Simulation summary

## hexagonal Be₂C₂TaV in #187
MACE-MPA-0 (machine-learned potential) results
frequency of the lowest Γ-point optical mode (negative values denote imaginary frequencies): 184.4 cm⁻¹